Simulation summary

compound & system & functional & remark & reverse activation energy relative to the separately adsorbed products [eV] \\
\hline
elementary step SiH$_{2}$I$_{2}$* → SiHI$_{2}$* + H* on CoSi(100) (Co/Si termination, Cl precoverage 8.5 nm⁻²) & 1.17 nm² surface supercell & optB88-vdW//rev-vdW-DF2 & the same calculation in rev-vdW-DF2 missed its lab check on clean surfaces' barriers; the surface itself rearranges; the layer rearranges into a higher form than its reference, and a lower one may exist & 0.57 \\